At the DFT (PBEsol) level, monoclinic ordered Hf0.8Zr0.2C(100) surface in #12 (9.4 Å film) shows a mean distance to the nearest neighbour of 2.186 Å, a distance between the film's outermost nuclei of 8.124 Å and a shortest distance between two atoms of 2.121 Å. According to PBE+D3(BJ), TiSnSe4 in P3m1 has a lattice constant a of 3.676 Å and a lattice constant c of 12.06 Å. According to DFT (PBE), ε-bismuth(III) oxide(001) surface (5.6 Å film) has an electron affinity of 4.9 eV. At the hybrid DFT (HSE06) level, rhombohedral ordered Cd0.5Zn0.5O(11-20) surface in #160 (6.9 Å film) shows an ionization potential of 6.6 eV. At the DFT (PBE) level, neutral interstitial Ga in zinc-blende gallium antimonide (32-atom cell) shows a largest shift of a host atom of 0.119 Å. According to PET-MAD-S 1.6+D3(BJ) (machine-learned potential), an isolated sheet of monoclinic Hf2TiSnS8 in #8 (2 layers) has a cleavage energy of 0.4 J/m2. At the DFT (PBE) level, rhombohedral ZrNb3C4(11-20) surface in #166 (6.4 Å film) shows a mean distance to the nearest neighbour of 2.129 Å, a distance between the film's outermost nuclei of 4.798 Å and a shortest distance between two atoms of 2.068 Å. At the PET-OMat-S (machine-learned potential) level, rhombohedral ordered Sn0.125Ge0.375Si0.5C in #160 shows a shear modulus (Hill average) of 144.8 GPa, a Young's modulus (Hill average) of 340.3 GPa, an elastic constant C11 of 391.1 GPa, an elastic constant C12 of 77.73 GPa, an elastic constant C13 of 52.63 GPa and an elastic constant C33 of 420.9 GPa. According to DFT (PBEsol), a film with its surfaces parallel to the (111) planes of Nb3Sn (triniobium tin) (about 7 Å thick, with Zn for the outermost Sn) has a work function of 4.7 eV. At the DFT (PBEsol) level, the (001) surface of Mn2Co in Fmmm (12.0 Å film) shows a work function of 5.0 eV. According to DFT (PBE), orthorhombic AuCuSn2 in #44 has a density of states within about 0.2 eV of the Fermi level of 0.335 states/eV per atom. According to DFT (LDA), an isolated sheet of tetragonal AuI (gold monoiodide) in #138 (2 layers) has an ionization potential of 5.0 eV. According to revPBE+D3(BJ), an isolated sheet of vulcanite (copper(II) telluride) (1 layer) has a work function of 4.3 eV. According to AM05, Pt on the Ni site in monoclinic PdNiGeSi in #4 (1 in 8) has a density of states within about 0.4 eV of the Fermi level of 0.334 states/eV per atom. According to r2SCAN+rVV10, rhombohedral ScGaO3 in #148 has a volume of 11 Å³/atom. According to PBE+D3(BJ), trigonal AgSbI4 in #156 (remark: doubtful: the average over energy may be far from the value at the Fermi level itself, and can even change the other way) has a density of states within about 0.4 eV of the Fermi level of 0.440 states/eV per atom.